Calculated properties

formula, system, method, remark, result
tin on the gallium site near the interface of a-Al2O3 on a-InGa3Zn2O8, "0.7 Å into the amorphous InGa3Zn2O8 from interface 1, at a site bonded to 4 O", DFT (r2SCAN), one site in one model; one charge is only metastable; the glass itself may hold the carrier; includes a wider rearrangement of the stack; not converged with the cell's size; the same calculation in HSE06 missed its lab check, +1/-1 trap level above the valence band edge of amorphous InGa3Zn2O8 1.88 eV
near-interfacial O_i defect in an a-HfO2/a-InGa3Zn2O8 stack, "0.0 Å into the amorphous HfO2 from interface 2, bonded to 2 O at charge +2, bonded to 2 Hf + 1 In + 1 Zn at charge -2", DFT (r2SCAN), one site in one model; the glass itself may hold the carrier; the defect moves or rebonds away from this site; its depth differs with its charge; the same calculation in HSE06 missed its lab check, +1/0 trap level above the valence band edge of amorphous InGa3Zn2O8 0.04 eV